crystal & space group & method & result \\
\hline
AgAl3As2Se2 & P-4m2 & DFT-HSE06 & calculated minimum direct energy gap 2.07 eV \\
Mo$_3$C$_2$H & P6$_3$/mmc & DFT-r2SCAN & heat of formation -0.11 eV atom⁻¹ \\